When the B(Al)–Ca(Al) center in w-aluminum nitride (charge 0, spin 1/2, about Cs symmetry, nucleus: N with 4 Al at 1.87 to 1.89 Å, 2.9 Å from the atom with the most spin, mean of 2 alike) is calculated with PBEsol on HSE06 geometries, the isotropic ¹⁴N hfcc is 2.57 MHz, the nitrogen-14 anisotropic hyperfine parameter (A∥ − a)/2 is 3.20 MHz, the ¹⁴N quadrupole coupling constant e²qQ/h is -0.26 MHz and the ∫(ρ↑ − ρ↓) dV over the atom's Voronoi cell is 0.060 electrons.